According to Boltzmann transport at a constant relaxation time (r2SCAN's bands fitted to HSE06's, with spin-orbit coupling), rhombohedral TlNaO₂ [R3̄m] (temperature: 600, bands: hse06, doping: 21) has a maximum p-type power factor at 600 K (τ = 10 fs) of 64.8 μW/(cm K²), a best-axis power factor S²σ at optimal hole doping at 600 K for a relaxation time of 10 fs of 90.9 μW/(cm K²) and a thermoelectric power factor (PF) anisotropy ratio, best/worst axis, with hole doping optimised for the best axis (T = 600 K) of 7.1.
According to Boltzmann transport at a constant relaxation time (r2SCAN's bands fitted to HSE06's, with spin-orbit coupling), monoclinic Ag₃PSe₄ [C2] (temperature: 600, bands: hse06, doping: 21) has a maximum p-type power factor at 600 K (τ = 10 fs) of 42.3 μW/(cm K²), a best-axis power factor S²σ at optimal hole doping at 600 K for a relaxation time of 10 fs of 59.7 μW/(cm K²) and a thermoelectric power factor (PF) anisotropy ratio, best/worst axis, with hole doping optimised for the best axis (T = 600 K) of 2.3.
At the Boltzmann transport at a constant relaxation time (r2SCAN's bands fitted to HSE06's, with spin-orbit coupling) level, tetragonal CdCu₂SiS₄ [P4̄2m] (temperature: 600, bands: hse06, doping: 21) shows a maximum p-type power factor at 600 K (τ = 10 fs) of 20.8 μW/(cm K²), a best-axis power factor S²σ at optimal hole doping at 600 K for a relaxation time of 10 fs of 22.3 μW/(cm K²) and a thermoelectric power factor (PF) anisotropy ratio, best/worst axis, with hole doping optimised for the best axis (T = 600 K) of 1.2.
According to Boltzmann transport at a constant relaxation time (r2SCAN's bands fitted to HSE06's, with spin-orbit coupling), cubic osmium ditelluride (OsTe₂) [Pa3̄] (temperature: 600, bands: hse06, doping: 21) has a maximum p-type power factor at 600 K (τ = 10 fs) of 32.1 μW/(cm K²), a best-axis power factor S²σ at optimal hole doping at 600 K for a relaxation time of 10 fs of 32.1 μW/(cm K²) and a thermoelectric power factor (PF) anisotropy ratio, best/worst axis, with hole doping optimised for the best axis (T = 600 K) of 1.0.